Computed values

clean GaAs(001)-c(4×4)β, strained by +3.0% in its plane, neutral Al atom on Ga's site, in-plane supercell area 1.35 nm² by HSE06-D3(BJ)//r2SCAN+rVV10 (remark: r2SCAN+rVV10 missed its lab check) → ΔE(9→3) for segregation between atomic layers (negative if favourable) 0.03 eV, segregation energy, atomic layer 9 → atomic layer 5 (negative values favor segregation) -0.01 eV, layer-9-to-layer-7 segregation energy, counting atomic layers (negative means favourable) 0.00 eV
clean GaAs(001)-c(4×4)β, strained by +3.0% in its plane, neutral In atom on Ga's site, 1.35 nm² cell by rev-vdW-DF2//r2SCAN+rVV10 (remark: r2SCAN+rVV10 missed its lab check) → ΔE(9→3) for segregation between atomic layers (negative if favourable) -0.22 eV, segregation energy, atomic layer 9 → atomic layer 5 (negative values favor segregation) -0.04 eV, layer-9-to-layer-7 segregation energy, counting atomic layers (negative means favourable) -0.04 eV